Crystal  Symmetry  Functional  Magnetic moment per atom [μB/atom]
monoclinic BiLaBa₂O₆  P2₁/c  r2SCAN  0.0
tetragonal SnHgAg₂S₄  P4̄2c  r2SCAN+rVV10  0.0
tetragonal Au₂MgGd  P4/mmm  PBE  0.0
CrTi2O5  C2/c  r2SCAN  0.2
Rh5B2  C2/m  r2SCAN  0.1
cubic Na₆O₉Se₂  Fm3̄m  r2SCAN  0.0
trigonal GaRh₄Ba₂Sb  P3̄m1  r2SCAN+rVV10  0.0
trigonal SnGa₂S₄  P3m1  r2SCAN+rVV10  0.0
monoclinic Pt₂CuAg₅O₈  C2/m  r2SCANh  0.0
hexagonal BiPbPt₂  P6̄m2  r2SCAN  0.0
trigonal TiCd₃O₅  P3m1  HSE06  0.0
BiScTe3  R3m  rev-vdW-DF2  0.0